Calculated properties

[RPBE on r2SCAN geometries] α-cristobalite SiO2(101) with 4.9 single silanols per nm², recoil ejection of H from the surface, kick along the outward normal to the H atom, which has 1 H-O bond to the surface and is outermost, 1.63 nm² cell at 0 K (remark: not checked against measurements): energy cost of removing a neutral hydrogen atom with all atomic positions fixed = 5.35 eV
[PBEsol on r2SCAN geometries] β-Si3N4(0001) with 6.0 Cl and 6.0 NH per nm², recoil ejection of Cl from the surface, chlorine at the very top of the slab, attached through 1 Cl–Si bond, recoiling perpendicularly outward, 0 K, 1.50 nm² cell (remark: not checked against measurements): energy cost of removing a neutral chlorine atom with all atomic positions fixed = 5.10 eV
[r2SCAN+rVV10 on r2SCAN geometries] Cl/Si(100) at a coverage of 6.8 nm⁻² (substrate initially bare with p(2×2) buckled dimers), recoil ejection of Cl from the surface, chlorine at the very top of the slab, attached through 1 Cl–Si bond, recoiling perpendicularly outward, 0 K, 1.18 nm² cell (remark: the same calculation in r2SCAN missed its lab check on differences between elements' cohesive energies): energy cost of removing a neutral chlorine atom with all atomic positions fixed = 4.19 eV
[PBEsol on r2SCAN geometries] (2×1)-reconstructed Si₀.₅Ge₀.₅(100) surface with every dimer atom capped by a single H, recoil ejection of GeH from the surface, kick 25° from the outward normal at a random open azimuth to the group GeH as a whole, which has 2 Ge-Ge and 1 Ge-Si bonds to the surface and whose Ge lies 1.45 Å below the highest atom, 1.22 nm² cell at 0 K (remark: not checked against measurements): energy required to fully detach neutral GeH without re-optimisation of either fragment = 6.09 eV
[RPBE on r2SCAN geometries] bare (-111)-oriented monoclinic HfO₂ surface, recoil ejection of Hf from the surface, Hf sitting 0.91 Å below the top atom, 6-fold coordinated to substrate O, kicked straight out along the normal, lateral cell area 1.31 nm², 0 K (remark: not checked against measurements): energy cost of removing a neutral hafnium atom with all atomic positions fixed = 22.29 eV
[HSE06 on r2SCAN geometries] fluorinated monoclinic ZrO2(001), with 7.5 bridging F per nm², recoil ejection of F from the surface, 1.07 nm² slab at 0 K, outermost F launched along the outward normal, 2 bonds to substrate Zr (remark: not checked against measurements): energy cost of removing a neutral fluorine atom with all atomic positions fixed = 6.83 eV